Computed values

GW (G₀W₀@PBE) run on HfNiGe (F-43m), -1% isotropic strain within the (001) plane finished: calculated bandgap energy = 1.15 eV